compound & case & functional & remark & core-level O 1s binding energy (from the vacuum level of the adsorbate-free surface, calibrated to one measured line) [eV] & core-level O 1s binding-energy shift (relative to the substrate's own line) [eV] \\
\hline
dried amorphous SiO2, with strained, exposed Si and 1.4 free OH per nm² & surface O atom (bonded to Si, and to O of the adsorbate; 0.5 Å below the adsorbate-free surface's top heavy atom) beside adsorbed atomic O, coverage 0.69 per nm² & PBEsol ΔSCF on r2SCAN+rVV10 geometries & its lab check passed, but had no case like this; one small patch, and a learned potential made the glass; the surface is metastable, as it has a lower form; a bond of the surface opens; less sure, as electrons probably drifted into a level that the hole pulls down & 539.53 & 1.35 \\